Computed values

[r2SCAN (CP2K, relaxed)] Ge migration along Si²⁺–O–Si⁴⁺ at a rough Si(001)/SiO2 interface (across 26, Si–O–Si bond angle 159°): energy change in the hop = 0.0921 eV, migration barrier = 0.471 eV
[PET-MAD (a learned potential)] C jump between two O neighbors of Si⁴⁺ in Si(001)/SiO2 interface model A (site 31, Si-O-Si bond angles of 161° and 148°): energy change in the hop = -0.481 eV, migration barrier = 1.91 eV
[PET-MAD (a learned potential)] O migration along the O–Si⁴⁺–O path at the Si(001)/SiO2 interface (model B, around site 5, Si–O–Si angles 125° and 134°): energy change in the hop = -0.628 eV, migration barrier = 0.354 eV
[PET-MAD (a learned potential)] O–Si⁴⁺–O hop of boron around site 34 (∠Si–O–Si = 150° and 149°) in model C of a thick, rough Si(001)–SiO2 interface with a net charge of +1: energy change in the hop = -1.59 eV, migration barrier = 1.65 eV
[PET-MAD (a learned potential)] Si hopping along Si⁴⁺-O-Si⁴⁺ in amorphous SiO2, model B (across 27: Si-O-Si 137°): energy change in the hop = -0.0494 eV, migration barrier = 0.841 eV
[PET-MAD (a learned potential)] selenium diffusion along the Si²⁺–O–Si⁴⁺ bridge (across site 15, ∠Si–O–Si = 142°) in Si(001)/SiO2 interface model A with a net charge of +1: energy change in the hop = 0.591 eV, migration barrier = 0.649 eV
[PET-MAD (a learned potential)] Al hopping along Si¹⁺-Si³⁺-O at a rough Si(001)/SiO2 interface (entry 16: Si-Si 2.34 Å, Si-O-Si 138°): energy change in the hop = -0.385 eV, migration barrier = 1.98 eV